Simulation summary

With r²SCAN, we obtain for CrLaSi$_{2}$(101) surface [Cmcm] a workfunction of 3.50 eV.
Calculations on MgAl2SiC3 [Pmmn] with r²SCAN yield a ρ$_{calc}$ of 3.08 g/cm³ and a cohesive energy of 5.37 eV/atom.
Calculations on TlGa$_{2}$B$_{3}$O$_{9}$ [C2/c] with r2SCAN+rVV10 yield a DOS effective mass of electrons m$_{de}$ of 0.61 m₀, a hole DOS mass of 12.48 m₀, a smallest splitting between the lowest and next conduction bands near the conduction band minimum of 0.67 eV, a m*$_{e}$ along the lightest axis of 0.50 m₀, an electron effective mass in the heaviest direction of 0.98 m₀ and an energy separation between the CBM and the opposite-spin conduction band edge of 0.00 eV.
With r2SCAN+rVV10, we obtain for SnGa$_{2}$MgAs$_{4}$ [I$\bar{4}$2m] a ρ$_{calc}$ of 4.87 g/cm³, a ΔE vs. competing phases of 24 meV/atom and a cohesive energy of 3.35 eV/atom.
Calculations on Al$_{3}$Li$_{2}$NaSb$_{2}$Te$_{2}$Br$_{2}$ [P3m1] with r2SCAN+rVV10 yield a K$_{0}$ of 28 GPa.
With r²SCAN, we obtain for Ir$_{7}$Ta(112) surface [P4/mmm] a surface energy per unit area of 2.52 J m⁻².
Calculations on ordered LiTa$_{0.5}$Nb$_{0.5}$O$_{2}$ [P$\bar{6}$m2] with r²SCAN yield a ρ$_{calc}$ of 7.69 g/cm³, a ΔE vs. competing phases of 0 meV/atom and a cohesive energy of 6.19 eV/atom.
Calculations on Ca$_{5}$Ga$_{12}$O$_{8}$H$_{8}$S$_{12}$Cl$_{2}$(0001) surface [P$\bar{3}$m1] with HSE06, as a correction to r2SCAN+rVV10 yield an E$_{vac}$ − E$_{VBM}$ (HSE06) of 9.30 eV and a depth of the HSE06 conduction band edge below the vacuum level at the most stable surface of 8.06 eV.